hexagonal MgZr₃C₂ (magnesium zirconium carbide) (P6₃/mmc), neutral magnesium-site vacancy, 36-atom cell, μ_i = μ_i(pure element) by HSE06 (remark: doubtful: it includes the strain energy of another functional's geometry) => energy of formation 1.8 eV
Ni5ZnAl2 (Cmmm), neutral Zn vacancy, 32-atom cell, from the pure elements by PET-OMat-S (machine-learned potential) => energy of formation 1.9 eV
tetragonal ordered Zr₀.₅Ti₀.₅N (P4mm), neutral nitrogen-site vacancy (site 4 of 6), 48-atom cell, μ_i = μ_i(pure element) by r2SCAN => energy of formation 3.6 eV
triclinic S₅Se₃Sn₃Ti (P1), neutral selenium-site vacancy (site 2 of 3), 24-atom cell, μ_i = μ_i(pure element) by r²SCAN+D3(BJ) => energy of formation 1.6 eV
L12 Cu₃Pt, neutral copper-site vacancy, 32-atom cell, Cu-rich growth conditions by MACE-MPA-0 (machine-learned potential) => energy of formation 1.2 eV
cubic ordered In₀.₁₂₅Ga₀.₇₅Al₀.₁₂₅N (F-43m), neutral gallium self-interstitial, 32-atom cell, μ_i = μ_i(pure element) by r2SCAN => energy of formation 8.5 eV
Zr4SnC2Se (P-6m2), neutral Se-on-C antisite, 32-atom cell, from the pure elements by BEEF-vdW => energy of formation 1.5 eV
rhombohedral intermetallic Ba₂SrAg (R3m), neutral strontium-site vacancy, 28-atom cell, μ_i = μ_i(pure element) by MACE-MPA-0 (machine-learned potential) => energy of formation 0.9 eV